At the DD-PBE0 on HSE06 geometries level, Ga on In's site next to N on O's site in bixbyite In2O3 [Ia-3] (charge +3, spin 1, on the In site with 6 O at a mean 2.19 Å, about C1 symmetry, nucleus: In with 6 O at 2.09 to 2.48 Å, 3.36 Å from the atom with the most spin) (remark: the ground state is unsure) shows a ¹¹⁵In nuclear quadrupole coupling constant of 293 MHz and an integrated spin magnetization in the atom's Voronoi volume of 0.006 electrons.